Hf3Fe6Sn2C (space group P-3m1, No. 164) | SevenNet-l3i5 (machine-learned potential) | E_f 0.05 eV atom⁻¹
Hf5Nb2N7 (space group C2/m, No. 12) | DFT-LDA (remark: doubtful: it includes the strain energy of another functional's geometry) | E_f -1.95 eV atom⁻¹
InC (space group P63/mmc, No. 194) | PW91 | E_f 1.35 eV atom⁻¹
IrPdGe2 (space group P21, No. 4) | revPBE (remark: doubtful: it includes the strain energy of another functional's geometry) | E_f -0.22 eV atom⁻¹